compound; space group; method; low-frequency dielectric constant; measured
ordered Ba0.5Sr0.5O; R-3m, #166; r2SCAN meta-GGA; 28.7; -
CaLu2O4; Pnma, #62; r2SCAN meta-GGA; 27.2; -
CdIn2GeN4; Pmn21; r2SCAN meta-GGA; 12.5; -
Y3ScO6; Ia-3; r2SCAN meta-GGA; 14.5; -
ordered Hf0.25Zr0.75O2; I-42m, #121; r2SCAN meta-GGA; 63.6; -
SrSnO3; P63/mmc, #194; r2SCAN meta-GGA; 10.7; SrSnO3 (Pnma): static permittivity 12 (ceramic)
Bi2Te2O5(TeO3)2; P21/c; r2SCAN meta-GGA; 26.9; -
orthorhombic Ta3N5; -; r2SCAN meta-GGA; 42.5; -
ZrMo2O8; C2/m, #12; r2SCAN+rVV10; 17.1; -
PbMg7Hg8O16; C2/m, #12; r2SCANh; 9.3; -
Dy3CrO6; R-3, #148; r2SCAN, with HSE06's ε∞; 11.7; -
fergusonite LuNbO4; C2/c; HSE06 hybrid DFT; 20.0; static permittivity 17.4 (ceramic, microwave frequency (GHz))
Ag2Te4O11; P-1, #2; HSE06 hybrid DFT; 20.8; -